Calculations on the band of the Si-O stretch of OH bonded to Si (mixed with the bend of OH bonded to Si; motion of the slab's own bonds; 4 modes per cell) at the reacting site before the step O-H* + Hf(NEtMe)4 → O-Hf(NEtMe)3* + HNEtMe on α-cristobalite SiO2(101) surface with 4.9 single silanol groups per nm² (1.6 nm² supercell) with GGA-PBEsol (remark: not checked against measurements; rough, from few k-points) yield an infrared intensity (per cell, summed over both in-plane directions) of 610 km/mol.

Calculations on the band of the symmetric C-H stretch of CH2 bonded to two C (mixed with the symmetric C-H stretch of CH2 bonded to C and Si; one mode per cell) at the reacting site after the step Si-H* + Si(nPr)(OMe)3 → Si-Si(nPr)(OMe)2* + MeOH on H/Si(100)-(2×1) at 1 ML coverage (one H on each dimerized Si) (1.2 nm² supercell) with rev-vdW-DF2 (remark: not checked against measurements; the product may have lower forms) yield an infrared intensity (per cell, field normal to the surface) of 11 km/mol.